Crystal & Case & Theory & Remark & Base-10 logarithm of the equilibrium fractional coverage of the intact adsorbate at 250 °C, without reactions \\
\hline
amorphous SiO$_2$ surface with an OH density of 4.1 nm⁻² & SnCl4 adsorbed, 10 Pa gas pressure, 1.45 nm² cell & transition-state theory on optB88-vdW//r²SCAN+rVV10 & not checked against measurements; one patch of a glass that a learned potential made; the slab has a lower form & -4.8 \\
amorphous Si3N4 with 4.3 NH2 and 4.3 NH per nm² & tetrakis(dimethylamido)hafnium adsorbed on a full inhibitor layer of methanesulfonic acid (bound by MeSO3H + NH2* → CH3SO3* + NH3; 3.4 per nm²), less one molecule per cell,, 1.16 nm² cell, gas at 10 Pa & transition-state theory on r²SCAN+rVV10 & not checked against measurements; one patch of a glass that a learned potential made; the slab has a lower form; with estimated vibrations & -11.7 \\
bare (110) face of tungsten & isopropoxodimethylaluminium adsorbed on a full inhibitor layer of acetylacetone (enol) (bound by Hacac → C5H7O2* + ½ H2; 2.7 per nm²), 10 Pa gas pressure, 1.48 nm² cell & transition-state theory on rev-vdW-DF2//r²SCAN+rVV10 & not checked against measurements; with estimated vibrations & -9.6 \\